{"formula": "LiBeN", "sg": "P2₁/c", "xc": "DFT (r2SCAN)", "ΔEf [eV/atom]": -1.00}
{"formula": "ordered Sc₀.₁In₀.₃Ga₀.₂Al₀.₄N", "sg": "C2", "xc": "PET-MAD-S 1.6 (machine-learned potential)", "ΔEf [eV/atom]": -0.95}
{"formula": "Ti2TaMn", "sg": "P4/mmm", "xc": "DFT (PBEsol)", "ΔEf [eV/atom]": -0.12}
{"formula": "Ta₂RuN₃", "sg": "P-62m", "xc": "mBEEF", "remark": "doubtful: it includes the strain energy of another functional's geometry", "ΔEf [eV/atom]": -0.70}